Relaxed structures from a DFT study of interstitial Ag in Al2SbAs (P-4m2)

They can include metastable forms and reference structures, such as a clean host or a free molecule. Learned potentials proposed many of the starting structures, and made any amorphous part.

A periodic cell (AgAl24As12Sb12, charge +1), relaxed in r2SCAN+rVV10:
49
Lattice="-4.1789 -8.3578 -5.9181 4.1789 -8.3578 5.9181 -8.3578 4.1789 5.9181" pbc="T T T"
As -2.088 -10.476 -2.939
As -6.323 -6.286 -2.905
As -2.081 -6.286 -2.92
Al -2.102 -12.579 -1.611
Al -6.267 -8.394 -1.58
Al -2.089 -8.398 -1.583
Al -6.26 -4.166 -1.602
Al -2.095 -4.178 -1.581
Sb -0.015 -12.55 0.011
Sb -8.348 -8.373 0.02
Sb -4.177 -8.372 0.01
Sb 0.001 -8.379 0.01
Sb -8.342 -4.199 0.017
Sb -4.185 -4.194 0.011
Sb -0.006 -4.197 0.013
Sb -0.035 -0.041 0.016
Al -4.168 -10.464 1.591
Al 0.013 -10.455 1.612
Al -8.377 -6.295 1.617
Al -4.164 -6.285 1.595
Al -0.013 -6.29 1.596
Al -4.154 -2.106 1.598
Al 0.007 -2.127 1.625
Al -0.082 -14.65 1.67
Al -8.262 -2.1 1.685
As -6.273 -10.477 2.94
As -2.087 -10.461 2.949
As -6.263 -6.254 2.941
As 2.079 -6.292 2.948
As 2.087 -10.463 2.976
As -2.088 -6.285 2.966
As -6.201 -2.114 3.02
As -2.081 -2.111 2.971
Al -6.285 -12.621 4.275
Al -2.068 -8.379 4.3
Al 2.065 -8.363 4.307
Al -6.257 -8.327 4.273
Al -2.08 -4.2 4.32
Al -6.256 -4.209 4.355
Al -6.263 -0.021 4.357
Sb -4.141 -8.367 5.931
Sb -0.001 -8.377 5.926
Sb -4.156 -4.204 5.93
Sb 0.005 -4.194 5.925
Ag -6.258 -10.475 5.974
Al -4.202 -6.276 7.53
Al -0.009 -6.284 7.503
Al -4.199 -2.111 7.51
As -2.095 -6.333 8.861

A periodic cell (AgAl24As12Sb12, charge +3), relaxed in r2SCAN+rVV10:
49
Lattice="-4.1789 -8.3578 -5.9181 4.1789 -8.3578 5.9181 -8.3578 4.1789 5.9181" pbc="T T T"
As -2.079 -10.459 -2.914
As -6.332 -6.262 -2.914
As -2.08 -6.262 -2.893
Al -2.089 -12.577 -1.609
Al -6.262 -8.372 -1.587
Al -2.087 -8.38 -1.569
Al -2.099 -4.154 -1.563
Al -6.253 -4.13 -1.613
Sb -8.383 -4.172 -0.051
Sb -4.166 -12.535 -0.017
Sb -4.181 -8.348 -0.004
Sb -4.195 -4.176 0.006
Sb 0.002 -4.171 0.005
Al -4.159 -10.448 1.58
Al -8.402 -6.267 1.623
Al -4.161 -6.269 1.603
Al -0.007 -6.269 1.626
Al -4.145 -2.086 1.603
Al -0.061 -14.629 1.727
Al 0.049 -10.43 1.651
Al -8.292 -2.076 1.704
Al 0.027 -2.108 1.667
As -6.276 -10.457 2.893
As -2.075 -10.445 2.918
As -6.28 -6.204 2.894
As 2.101 -10.435 3.011
As -2.092 -6.273 2.96
As -6.211 -2.087 2.98
As -2.078 -2.088 2.961
Al -6.294 -12.621 4.2
Al -6.279 -8.287 4.197
Al -2.055 -8.376 4.287
Al 2.079 -8.32 4.318
Al -6.267 -4.173 4.321
Al -2.065 -4.185 4.306
Al -6.277 -0.003 4.325
Ag -6.266 -10.448 5.924
Sb -8.34 -8.355 5.909
Sb -4.184 -8.351 5.854
Sb 0.002 -8.368 5.91
Sb -8.344 -4.183 5.915
Sb -4.164 -4.199 5.881
Sb -4.183 0.013 5.895
Sb -8.349 4.165 5.914
Al -4.226 -6.266 7.535
Al -0.006 -6.267 7.494
Al -4.207 -2.097 7.504
As -2.107 -6.339 8.807
As -6.269 -2.095 8.862

A periodic cell (AgAl24As12Sb12, charge -1), relaxed in r2SCAN+rVV10:
49
Lattice="-4.1789 -8.3578 -5.9181 4.1789 -8.3578 5.9181 -8.3578 4.1789 5.9181" pbc="T T T"
As -6.346 -6.266 -2.949
As -2.076 -6.267 -2.935
Al -2.114 -12.538 -1.616
Al -6.283 -8.357 -1.598
Al -2.084 -8.364 -1.593
Al -6.26 -4.173 -1.616
Al -2.063 -4.17 -1.604
Sb -0.031 -12.517 0.003
Sb -8.347 -8.351 0.026
Sb -4.186 -8.346 -0.001
Sb -8.334 -4.189 0.002
Sb -4.162 -4.179 -0.02
Sb -0.031 -0.023 0.007
Al -4.182 -10.445 1.587
Al -0.011 -10.427 1.603
Al -8.349 -6.262 1.613
Al -4.177 -6.251 1.59
Al -0.008 -6.266 1.602
Al -4.121 -2.093 1.581
Al 0.015 -2.111 1.611
Al -0.06 -14.626 1.657
Al -8.289 -2.078 1.651
As -6.276 -10.454 2.939
As 2.08 -10.45 2.948
As -2.099 -10.443 2.949
As -10.436 -6.267 2.963
As -2.094 -6.263 2.958
As 2.087 -6.267 2.955
As -6.26 -6.2 2.952
As -6.179 -2.093 2.959
As -2.064 -2.091 2.967
Al -6.278 -12.596 4.264
Al -2.074 -8.352 4.298
Al 2.081 -8.36 4.288
Al -6.276 -8.305 4.259
Al -6.253 -4.152 4.321
Al -2.099 -4.178 4.32
Al -6.24 -0.033 4.322
Ag -6.267 -10.451 5.92
Sb 0.009 -8.363 5.902
Sb -4.157 -8.339 5.908
Sb -8.349 -4.167 5.92
Sb -4.178 -4.189 5.934
Sb -0.013 -4.186 5.922
Sb -8.334 -0.008 5.919
Al -4.194 -6.272 7.528
Al -0.048 -6.286 7.507
Al -4.188 -2.095 7.513
As -2.114 -6.34 8.877

A periodic cell (AgAl24As12Sb12, atomic moments summing to 0.3 μB), relaxed in r2SCAN+rVV10:
49
Lattice="-4.1789 -8.3578 -5.9181 4.1789 -8.3578 5.9181 -8.3578 4.1789 5.9181" pbc="T T T"
As -2.083 -10.472 -2.943
As -6.341 -6.286 -2.919
As -2.079 -6.287 -2.926
Al -2.108 -12.569 -1.608
Al -6.277 -8.387 -1.582
Al -2.088 -8.391 -1.584
Al -6.262 -4.179 -1.601
Al -2.082 -4.186 -1.588
Sb -0.025 -12.543 0.012
Sb -8.347 -8.373 0.031
Sb -4.183 -8.365 0.009
Sb 0.004 -8.371 0.009
Sb -8.338 -4.204 0.017
Sb -4.175 -4.196 0.001
Sb 0.007 -4.202 0.012
Sb -0.035 -0.041 0.017
Al -4.176 -10.463 1.592
Al 0 -10.45 1.611
Al -8.36 -6.288 1.622
Al -4.172 -6.276 1.599
Al -0.009 -6.287 1.603
Al -4.137 -2.108 1.595
Al 0.01 -2.128 1.623
Al -0.078 -14.648 1.673
Al -8.27 -2.099 1.675
As -6.27 -10.477 2.947
As -2.093 -10.464 2.954
As 2.083 -10.468 2.966
As -2.09 -6.284 2.966
As 2.084 -6.291 2.957
As -6.26 -6.237 2.956
As -6.186 -2.114 2.996
As -2.072 -2.111 2.975
Al -6.281 -12.617 4.276
Al -2.07 -8.376 4.303
Al 2.073 -8.374 4.304
Al -6.265 -8.329 4.271
Al -6.252 -4.191 4.344
Al -2.089 -4.2 4.326
Al -6.252 -0.038 4.346
Sb -4.146 -8.364 5.924
Sb 0.003 -8.379 5.919
Sb -4.165 -4.209 5.941
Sb -0.004 -4.199 5.928
Ag -6.266 -10.47 5.965
Al -4.195 -6.288 7.537
Al -0.032 -6.295 7.51
Al -4.189 -2.115 7.52
As -2.104 -6.348 8.879

A periodic cell (AgAl24As12Sb12, charge +2, atomic moments summing to 0.5 μB), relaxed in r2SCAN+rVV10:
49
Lattice="-4.1789 -8.3578 -5.9181 4.1789 -8.3578 5.9181 -8.3578 4.1789 5.9181" pbc="T T T"
As -2.085 -10.48 -2.926
As -6.332 -6.285 -2.903
As -2.083 -6.285 -2.907
Al -2.101 -12.588 -1.608
Al -6.264 -8.396 -1.579
Al -2.091 -8.401 -1.576
Al -6.257 -4.159 -1.602
Al -2.102 -4.176 -1.571
Sb -0.003 -12.55 0.003
Sb -4.18 -8.369 0.007
Sb -8.359 -4.197 -0.004
Sb -4.191 -4.196 0.013
Sb -0.004 -4.194 0.008
Sb -0.016 -0.039 0.006
Al -4.162 -10.464 1.59
Al 0.027 -10.45 1.636
Al -8.384 -6.295 1.632
Al -4.162 -6.287 1.603
Al -0.012 -6.288 1.613
Al -4.151 -2.106 1.603
Al 0.015 -2.129 1.648
Al -0.079 -14.65 1.702
Al -8.272 -2.099 1.703
As -6.269 -10.477 2.928
As -2.082 -10.463 2.94
As 2.081 -6.294 2.949
As -6.266 -6.242 2.929
As 2.092 -10.458 2.995
As -2.09 -6.288 2.967
As -6.201 -2.112 3.01
As -2.081 -2.111 2.969
Al -6.283 -12.628 4.25
Al -6.264 -8.32 4.249
Al -2.062 -8.386 4.298
Al 2.066 -8.353 4.316
Al -6.256 -4.203 4.348
Al -2.073 -4.202 4.319
Al -6.266 -0.023 4.349
Sb -4.159 -8.369 5.905
Sb -0.002 -8.381 5.924
Sb -8.353 -4.201 5.921
Sb -4.156 -4.212 5.917
Sb 0.008 -4.194 5.919
Sb -4.173 -0.012 5.925
Ag -6.266 -10.47 5.968
Al -4.209 -6.281 7.545
Al -0.009 -6.284 7.503
Al -4.199 -2.114 7.519
As -2.097 -6.344 8.846

A periodic cell (AgAl24As12Sb12, charge +1), relaxed in r2SCAN+rVV10 with forces of up to 0.32 eV/Å left:
49
Lattice="-4.1789 -8.3578 -5.9181 4.1789 -8.3578 5.9181 -8.3578 4.1789 5.9181" pbc="T T T"
As -2.13 -10.441 -2.995
As -6.31 -6.251 -2.957
As -2.134 -6.222 -3.005
Al -2.149 -8.388 -1.655
Al -2.12 -4.013 -1.682
Al -2.131 -12.482 -1.576
Al -6.311 -8.324 -1.594
Al -6.316 -4.172 -1.608
Ag -2.066 -6.128 -0.156
Sb -0.026 -16.663 -0.002
Sb -0.042 -12.476 0.008
Sb -4.236 -8.364 0.027
Sb -8.388 -8.32 0.005
Sb -0.031 -8.315 -0.001
Sb -8.385 -4.136 0.006
Sb -4.23 -4.124 0.007
Al -0.072 -14.573 1.579
Al -4.214 -10.449 1.629
Al -0.078 -10.4 1.603
Al -8.389 -6.227 1.579
Al -4.194 -2.05 1.626
Al -8.372 -2.044 1.585
Al -0.063 -2.015 1.606
Al -4.263 -6.249 1.655
Al 0.011 -6.211 1.66
As 2.047 -10.325 2.912
As -6.303 -10.408 2.978
As -2.128 -10.421 2.989
As -6.334 -6.23 2.994
As -2.122 -6.241 3.008
As 2.089 -6.205 2.99
As -6.3 -2.051 2.96
As -2.117 -2.062 2.986
Al -6.293 -12.498 4.325
Al -6.31 -8.327 4.342
Al 2.056 -8.288 4.34
Al -6.291 -4.121 4.32
Al -6.272 0.039 4.3
Al -2.114 -8.344 4.354
Al -2.122 -4.138 4.35
Sb -4.216 -8.309 5.926
Sb -0.022 -8.341 5.937
Sb -0.032 -4.16 5.939
Sb -4.217 -4.126 5.927
Sb -8.351 0.088 5.914
Al -0.042 -6.25 7.52
Al -4.196 -6.216 7.502
Al -4.197 -2.042 7.519
As -2.123 -6.226 8.882

A periodic cell (AgAl24As12Sb12, charge +2, atomic moments summing to 0.5 μB), relaxed in r2SCAN+rVV10 with forces of up to 0.21 eV/Å left:
49
Lattice="-4.1789 -8.3578 -5.9181 4.1789 -8.3578 5.9181 -8.3578 4.1789 5.9181" pbc="T T T"
As -6.283 -6.287 -2.913
Al -2.126 -12.461 -1.718
Al -6.291 -8.397 -1.575
Al -2.117 -8.373 -1.609
Al -6.291 -4.18 -1.579
Al -2.124 -4.217 -1.607
Sb -4.191 -8.377 -0.008
Sb -8.387 -4.193 -0.013
Sb -4.197 -4.19 -0.002
Sb -0.031 -4.192 -0.031
Al -0.067 -10.457 1.595
Al -4.175 -10.444 1.623
Al -8.363 -6.282 1.568
Al -4.212 -6.285 1.602
Al -0.068 -6.292 1.57
Al -8.357 -2.109 1.579
Al -4.191 -2.128 1.64
Al -0.071 -2.121 1.599
Al 0.021 -14.646 1.658
As -6.286 -10.468 2.929
As -6.297 -6.289 2.947
As -2.122 -6.289 2.947
As -10.48 -6.227 2.879
As -2.108 -10.462 2.981
As -10.432 -2.116 2.957
As -6.291 -2.112 2.955
As -2.111 -2.115 2.983
Al 2.037 -8.491 4.203
Al -6.27 -12.533 4.29
Al -6.261 -8.387 4.279
Al -2.128 -8.357 4.304
Al -6.281 -4.205 4.303
Al -2.125 -4.221 4.306
Al -6.288 -0.03 4.315
Ag 2.107 -6.277 5.761
Sb -8.372 -8.357 5.866
Sb -4.201 -8.388 5.899
Sb -0.03 -8.406 5.904
Sb -8.379 -4.21 5.883
Sb -4.201 -4.202 5.901
Sb -0.023 -4.177 5.902
Sb -4.211 -0.013 5.907
Al -4.197 -6.295 7.473
Al -4.181 -2.111 7.48
Al -0.058 -6.289 7.584
As -6.302 -6.366 8.798
As -6.304 -2.122 8.802
As -2.15 -6.289 8.89
Sb -4.209 -4.22 11.782

A periodic cell (AgAl24As12Sb12, charge -1, atomic moments summing to 0.6 μB), relaxed in r2SCAN+rVV10:
49
Lattice="-4.1789 -8.3578 -5.9181 4.1789 -8.3578 5.9181 -8.3578 4.1789 5.9181" pbc="T T T"
As -2.089 -10.439 -2.951
As -6.307 -6.275 -2.908
As -2.095 -6.26 -2.943
Al -2.121 -12.546 -1.627
Al -6.264 -8.37 -1.586
Al -2.106 -8.358 -1.599
Al -6.251 -4.16 -1.608
Al -2.099 -4.166 -1.604
Sb -4.174 -12.539 0.024
Sb -0.027 -12.524 -0.021
Sb -4.18 -8.352 0.028
Sb -0.008 -8.355 -0.002
Sb -8.348 -8.349 0.02
Sb -8.344 -4.179 -0.012
Sb -4.174 -4.164 0.011
Sb -0.007 -4.172 0.002
Al -0.083 -14.629 1.63
Al -4.169 -10.446 1.616
Al 0.008 -10.443 1.594
Al -8.367 -6.252 1.605
Al -0.011 -6.262 1.587
Al -4.162 -6.248 1.599
Al -8.29 -2.082 1.64
Al -4.152 -2.088 1.615
Al 0.006 -2.092 1.61
As -6.281 -10.455 2.947
As 2.075 -6.274 2.949
As -6.263 -6.186 2.924
As -2.069 -10.445 2.958
As -2.075 -6.255 2.962
As -6.218 -2.092 2.994
As -2.068 -2.091 2.979
Al -6.263 -8.284 4.245
Al -6.285 -12.618 4.251
Al -2.056 -8.355 4.287
Al 2.061 -8.366 4.281
Al -6.258 -4.165 4.337
Al -2.073 -4.178 4.318
Al -6.262 -0.017 4.336
Ag -6.277 -10.447 5.91
Sb -4.142 -8.354 5.892
Sb 0.009 -8.373 5.92
Sb 4.14 -8.376 5.905
Sb -4.158 -4.19 5.927
Al -4.181 -6.285 7.512
Al 0.004 -6.29 7.509
Al -4.193 -2.093 7.515
As -2.087 -6.353 8.844
As -6.263 -6.281 8.86

A periodic cell (AgAl48As24Sb24, atomic moments summing to 0.3 μB), relaxed in r2SCAN+rVV10:
97
Lattice="0 8.3578 11.8363 8.3578 -12.5367 0 8.3578 12.5367 0" pbc="T T T"
Sb 8.319 -8.325 0.008
Sb 12.533 -4.168 0
Sb 4.212 -0.035 0.007
Sb 8.358 0 0.009
Sb 12.529 0.001 0.012
Sb 16.673 -0.032 0.005
Ag 2.088 2.084 0.034
Sb 4.214 4.213 0.006
Sb 8.36 4.181 0.011
Sb 12.528 4.18 0.008
Sb 8.355 8.348 0
Al 8.357 -6.239 1.613
Al 4.181 -2.117 1.619
Al 8.362 -2.092 1.599
Al 12.531 -2.088 1.601
Al 8.376 2.09 1.596
Al 12.523 2.088 1.597
Al 4.181 6.299 1.613
Al 8.362 6.268 1.601
Al 12.532 6.274 1.595
Al 8.354 10.418 1.613
Al 8.274 -10.447 1.651
Al 4.259 2.087 1.652
As 6.261 -6.265 2.96
As 10.447 -6.267 2.969
As 6.276 -2.09 2.968
As 10.445 -2.087 2.969
As 2.088 2.09 2.995
As 6.321 2.085 3.002
As 10.449 2.092 2.969
As 14.572 2.086 3.011
As 6.273 6.273 2.965
As 10.447 6.268 2.966
As 6.26 10.444 2.967
As 10.444 10.443 2.97
Al 6.266 -4.181 4.321
Al 10.442 -4.175 4.327
Al 2.09 -0.014 4.339
Al 6.279 -0.017 4.341
Al 10.448 -0.001 4.327
Al 14.611 -0.019 4.342
Al 2.089 4.191 4.337
Al 6.284 4.193 4.329
Al 10.442 4.182 4.325
Al 14.617 4.196 4.334
Al 6.268 8.357 4.326
Al 10.447 8.351 4.328
Sb 8.35 -4.185 5.922
Sb 4.182 0.002 5.925
Sb 8.364 0.001 5.936
Sb 12.525 0.002 5.935
Sb 4.187 4.178 5.912
Sb 8.358 4.194 5.927
Sb 12.53 4.192 5.923
Sb 16.707 4.175 5.916
Sb 4.175 8.348 5.917
Sb 8.354 8.356 5.923
Sb 12.537 8.357 5.917
Sb 8.35 12.539 5.921
Al 8.347 -6.278 7.505
Al 8.351 -2.095 7.508
Al 4.176 2.093 7.512
Al 8.352 2.104 7.51
Al 12.545 2.102 7.508
Al 4.189 6.259 7.506
Al 8.364 6.273 7.523
Al 12.527 6.277 7.517
Al 4.184 10.438 7.502
Al 8.365 10.447 7.508
Al 12.53 10.441 7.51
Al 8.361 14.625 7.512
As 6.263 -2.091 8.872
As 10.448 -2.098 8.862
As 6.266 2.092 8.876
As 10.448 2.149 8.863
As 2.089 6.204 8.856
As 6.269 6.267 8.881
As 10.447 6.292 8.887
As 14.621 6.265 8.874
As 6.271 10.446 8.867
As 10.447 10.447 8.881
As 6.271 14.63 8.878
As 10.446 14.609 8.876
Al 6.242 -0.002 10.223
Al 10.445 0.058 10.19
Al 2.088 4.142 10.242
Al 6.268 4.178 10.241
Al 10.445 4.215 10.243
Al 14.625 4.18 10.242
Al 2.088 8.287 10.193
Al 6.291 8.36 10.223
Al 10.448 8.367 10.244
Al 14.593 8.356 10.221
Al 6.297 12.534 10.22
Al 10.443 12.531 10.238
Sb 4.176 4.178 11.834
Sb 8.355 4.187 11.835

A periodic cell (AgAl48As24Sb24, charge +1), relaxed in r2SCAN+rVV10:
97
Lattice="0 8.3578 11.8363 8.3578 -12.5367 0 8.3578 12.5367 0" pbc="T T T"
Sb 8.329 -8.33 0.005
Sb 4.181 -4.178 0.001
Sb 8.355 -4.181 0.001
Sb 12.539 -4.179 0.001
Sb 4.209 -0.033 0.004
Sb 8.36 -0.005 0.004
Sb 12.536 -0.007 0.002
Sb 16.687 -0.032 0.006
Ag 2.094 2.082 0.034
Sb 4.21 4.207 0.003
Sb 8.36 4.183 0.006
Sb 12.535 4.181 0.001
Sb 8.355 8.357 0.001
Al 8.362 -6.246 1.621
Al 4.175 -2.114 1.625
Al 8.359 -2.094 1.599
Al 12.537 -2.093 1.6
Al 8.377 2.088 1.591
Al 12.52 2.088 1.588
Al 4.176 6.291 1.62
Al 8.36 6.272 1.599
Al 12.536 6.27 1.597
Al 8.362 10.422 1.623
Al 8.27 -10.448 1.656
Al 4.271 2.088 1.656
As 6.265 -6.267 2.963
As 10.448 -6.262 2.971
As 6.272 -2.093 2.966
As 10.447 -2.086 2.961
As 2.091 2.089 2.988
As 6.322 2.087 3.005
As 10.449 2.089 2.964
As 14.575 2.087 3.002
As 6.271 6.27 2.963
As 10.448 6.264 2.959
As 6.265 10.445 2.965
As 10.447 10.44 2.974
Al 6.266 -4.181 4.328
Al 10.445 -4.168 4.328
Al 2.089 -0.02 4.34
Al 6.274 -0.021 4.344
Al 10.448 -0.001 4.322
Al 14.621 -0.019 4.344
Al 2.089 4.2 4.338
Al 6.277 4.197 4.338
Al 10.447 4.179 4.323
Al 14.621 4.196 4.338
Al 10.445 8.344 4.33
Al 6.27 8.357 4.327
Sb 8.356 -4.183 5.919
Sb 4.18 0.003 5.924
Sb 8.368 -0.003 5.926
Sb 12.529 -0.001 5.926
Sb 4.183 4.172 5.918
Sb 8.365 4.188 5.923
Sb 12.532 4.185 5.921
Sb 4.179 8.352 5.915
Sb 8.357 8.354 5.92
Sb 12.536 8.35 5.917
Sb 8.357 12.537 5.925
Sb 8.355 16.711 5.921
Al 8.342 -6.272 7.508
Al 8.341 -2.094 7.507
Al 4.178 2.09 7.519
Al 8.344 2.094 7.504
Al 12.553 2.095 7.506
Al 4.196 6.264 7.505
Al 8.363 6.271 7.521
Al 12.532 6.269 7.519
Al 4.196 10.441 7.504
Al 8.37 10.443 7.511
Al 12.525 10.442 7.507
Al 8.361 14.626 7.518
As 10.448 2.135 8.85
As 2.09 6.218 8.848
As 6.26 -2.09 8.868
As 10.448 -2.094 8.857
As 6.267 2.091 8.879
As 6.271 6.266 8.88
As 10.448 6.276 8.884
As 14.621 6.266 8.88
As 6.276 10.446 8.868
As 10.448 10.447 8.882
As 6.272 14.628 8.88
As 10.448 14.619 8.878
Al 6.246 -0.006 10.22
Al 10.447 0.072 10.191
Al 6.268 4.178 10.245
Al 14.625 4.179 10.245
Al 2.088 8.278 10.191
Al 6.292 8.362 10.221
Al 10.447 8.36 10.243
Al 14.604 8.363 10.222
Al 6.294 12.53 10.221
Al 10.446 12.535 10.242
Al 2.089 4.155 10.253
Al 10.447 4.199 10.253

A periodic cell (AgAl24As12Sb12, charge +1), relaxed in r2SCAN+rVV10 with forces of up to 0.11 eV/Å left:
49
Lattice="-4.1789 -8.3578 -5.9181 4.1789 -8.3578 5.9181 -8.3578 4.1789 5.9181" pbc="T T T"
As -6.265 -6.299 -2.979
As -2.088 -10.505 -2.872
As -2.077 -6.216 -2.877
Al -6.134 -4.179 -1.721
Al -6.276 -8.363 -1.588
Al -2.094 -12.638 -1.537
Al -2.091 -8.36 -1.517
Al -2.081 -4.085 -1.54
Sb -8.201 -4.178 -0.08
Sb -8.362 -8.354 0.011
Sb -4.204 -8.358 0.024
Sb -4.177 -4.179 0.024
Ag -10.44 -4.192 1.481
Al -0.002 -14.637 1.588
Al -4.195 -10.451 1.605
Al -0.014 -10.449 1.57
Al -8.333 -6.272 1.602
Al -4.185 -6.273 1.611
Al -0.032 -6.258 1.592
Al -8.33 -2.082 1.598
Al -4.183 -2.081 1.603
Al -0.026 -2.09 1.607
As -2.088 -10.422 2.936
As -6.269 -10.452 2.982
As -6.264 -6.257 2.974
As -2.099 -6.268 2.966
As -6.258 -2.089 2.969
As -2.1 -2.085 2.969
Al 1.947 -8.36 4.202
Al -6.265 -12.54 4.337
Al -6.258 -8.353 4.309
Al -2.101 -8.352 4.325
Al -6.253 -4.171 4.323
Al -2.099 -4.179 4.312
Al -6.255 0 4.314
Sb 4.029 -8.368 5.83
Sb -8.332 -8.37 5.921
Sb -4.185 -8.357 5.925
Sb -0.02 -8.352 5.932
Sb -8.328 -4.169 5.931
Sb -4.17 -4.175 5.924
Sb -0.023 -4.173 5.927
Sb -8.327 0.009 5.927
Al -4.158 -6.263 7.508
Al -0.013 -6.258 7.516
Al -4.159 -2.091 7.513
As -6.275 -6.277 8.83
As -6.279 -2.086 8.831
As -2.086 -6.267 8.895

A periodic cell (AgAl24As12Sb12, charge +1), relaxed in r2SCAN+rVV10 with forces of up to 0.26 eV/Å left:
49
Lattice="-4.1789 -8.3578 -5.9181 4.1789 -8.3578 5.9181 -8.3578 4.1789 5.9181" pbc="T T T"
As -2.103 -10.504 -2.886
As -6.261 -6.314 -2.879
As -2.07 -6.322 -2.896
Al -2.114 -12.599 -1.538
Al -6.288 -8.436 -1.521
Al -2.093 -8.411 -1.548
Al -6.264 -4.205 -1.467
Al -2.067 -4.233 -1.544
Sb -4.182 -8.414 0.042
Sb -0.023 -8.403 0.066
Sb -8.384 -4.236 0.062
Sb -4.147 -4.22 0.055
Sb 0.011 -4.228 0.057
Sb 0.006 -0.056 0.051
Ag -2.17 -12.363 1.497
Al 0.044 -14.7 1.645
Al -4.216 -10.486 1.642
Al -4.205 -6.316 1.613
Al 0.004 -6.308 1.647
Al -8.355 -2.146 1.644
Al -4.221 -2.122 1.623
Al 0.004 -2.141 1.643
Al 0.03 -10.47 1.677
Al -8.385 -6.322 1.653
As -6.286 -10.502 3.006
As 2.107 -10.498 3.033
As -6.277 -6.284 2.985
As -2.118 -6.282 2.968
As 2.083 -6.324 3.024
As -6.28 -2.135 3.011
As -2.118 -2.095 2.96
As -2.076 -10.383 3.138
Al -2.261 -4.179 4.248
Al -6.183 -8.379 4.275
Al -6.274 -12.59 4.368
Al 2.099 -8.408 4.372
Al -2.107 -8.248 4.445
Al -6.302 -4.216 4.378
Al -6.275 -0.046 4.364
Sb -8.241 -8.423 5.919
Sb -0.187 -4.253 5.864
Sb -4.201 -8.393 5.992
Sb 0.012 -8.395 5.96
Sb -4.222 -4.215 5.979
Sb -4.197 -0.04 5.97
Al -4.185 -6.301 7.571
Al -0.029 -6.324 7.552
Al -4.201 -2.121 7.562
As -2.094 -6.315 8.93

A periodic cell (AgAl24As12Sb12, charge +1), relaxed in HSE06:
49
Lattice="-4.1789 -8.3578 -5.9181 4.1789 -8.3578 5.9181 -8.3578 4.1789 5.9181" pbc="T T T"
As -2.089 -10.474 -2.94
As -6.325 -6.287 -2.906
As -2.083 -6.286 -2.919
Al -2.106 -12.576 -1.608
Al -6.27 -8.393 -1.573
Al -2.088 -8.398 -1.576
Al -6.256 -4.17 -1.595
Al -2.093 -4.178 -1.575
Sb -0.025 -12.539 0.009
Sb -8.351 -8.374 0.022
Sb -4.178 -8.373 0.01
Sb 0.004 -8.379 0.008
Sb -8.335 -4.213 0.019
Sb -4.181 -4.193 0.011
Sb -0.004 -4.199 0.013
Sb -0.039 -0.046 0.014
Al -4.165 -10.465 1.585
Al 0.01 -10.45 1.61
Al -8.375 -6.3 1.617
Al -4.163 -6.284 1.588
Al -0.011 -6.29 1.593
Al -4.151 -2.108 1.596
Al 0.005 -2.13 1.621
Al -0.091 -14.648 1.667
Al -8.26 -2.101 1.676
As -6.271 -10.476 2.94
As -6.261 -6.25 2.941
As -2.087 -10.463 2.955
As 2.087 -10.464 2.974
As -2.088 -6.284 2.964
As 2.08 -6.292 2.953
As -6.203 -2.111 3.015
As -2.08 -2.111 2.975
Al -6.279 -12.629 4.276
Al -2.064 -8.377 4.303
Al 2.065 -8.365 4.311
Al -6.26 -8.315 4.274
Al -2.082 -4.201 4.327
Al -6.255 -4.204 4.357
Al -6.263 -0.022 4.36
Sb -4.137 -8.358 5.929
Sb 0 -8.381 5.926
Sb -4.161 -4.202 5.931
Sb 0.004 -4.197 5.924
Ag -6.262 -10.472 5.968
Al -4.2 -6.274 7.527
Al -0.009 -6.288 7.496
Al -4.2 -2.112 7.508
As -2.094 -6.335 8.861

A periodic cell (AgAl24As12Sb12, net moment 1 μB), relaxed in HSE06:
49
Lattice="-4.1789 -8.3578 -5.9181 4.1789 -8.3578 5.9181 -8.3578 4.1789 5.9181" pbc="T T T"
As -2.084 -10.471 -2.942
As -6.342 -6.289 -2.917
As -2.08 -6.287 -2.925
Al -2.111 -12.567 -1.604
Al -6.28 -8.387 -1.574
Al -2.085 -8.39 -1.578
Al -6.26 -4.181 -1.597
Al -2.078 -4.185 -1.583
Sb -0.031 -12.536 0.01
Sb -8.351 -8.375 0.034
Sb -4.182 -8.37 0.008
Sb -8.333 -4.214 0.018
Sb -4.171 -4.194 -0.001
Sb -0.036 -0.045 0.015
Al -4.175 -10.466 1.589
Al -0.001 -10.448 1.608
Al -8.36 -6.292 1.62
Al -4.17 -6.275 1.591
Al -0.008 -6.287 1.599
Al -4.136 -2.108 1.592
Al 0.011 -2.129 1.618
Al -0.086 -14.646 1.669
Al -8.264 -2.102 1.672
As -6.271 -10.475 2.948
As -2.093 -10.463 2.957
As 2.082 -10.468 2.967
As -2.09 -6.283 2.965
As 2.083 -6.29 2.96
As -6.258 -6.232 2.952
As -6.184 -2.112 2.999
As -2.072 -2.111 2.976
Al -6.277 -12.624 4.276
Al -2.07 -8.374 4.307
Al 2.072 -8.374 4.308
Al -6.265 -8.318 4.272
Al -6.249 -4.19 4.348
Al -2.093 -4.2 4.331
Al -6.25 -0.036 4.349
Sb -4.144 -8.358 5.927
Sb 0.004 -8.382 5.917
Sb -8.349 -4.193 5.927
Sb -4.169 -4.207 5.943
Sb -0.007 -4.203 5.928
Sb -8.347 -0.024 5.929
Ag -6.267 -10.469 5.962
Al -4.197 -6.285 7.533
Al -0.031 -6.299 7.505
Al -4.192 -2.115 7.518
As -2.104 -6.351 8.874
